First-principles data

TiPb$_2$CsCl$_8$ (P$\bar{1}$) | r2SCAN+U+rVV10 | other spins edge below the valence band top 1.25 eV | other spins edge above the conduction band bottom 0.54 eV
EuCo₂P₂ (#139) | r2SCAN | unscreened plasma energy of free electrons 3.91 eV | least unscreened plasma energy over polarisations 3.50 eV | lowest plasmon 17.32 eV | sunlight absorbed by an opaque piece 46 % | daylight through a 10 nm film 34 % | width of hyperbolic range 0.00 eV
SnIn$_5$Ca$_6$ (Cmmm) | r2SCAN | absorption of a small sphere in water (400 to 700 nm) 24 μm²/μm³ | absorption of a small sphere in water (700 to 1350 nm) 5.3 μm²/μm³
NbPb$_2$Na$_3$S$_6$ (C2/m) | r2SCAN | hole mass (along a) 0.19 m_e | hole mass (along b) 0.24 m_e | hole mass (normal to the ab plane) 3.0 m_e